DFT results

clean Ru(0001), Ru atom (bonded to 8 C) of intact adsorbed RuCpEt(CO)2, coverage 0.99 × 10¹⁴ cm⁻²
functional: r2SCAN on r2SCAN+rVV10 geometries
remark: at best metastable, as a reacted form is lower
Bader charge of Ru (ground state): 0.64 e
Bader charge of Ru (with the core hole, counting its charge): 0.27 e
adsorbate's gain of Bader electrons with the core hole (which overstates the charge transfer): 0.97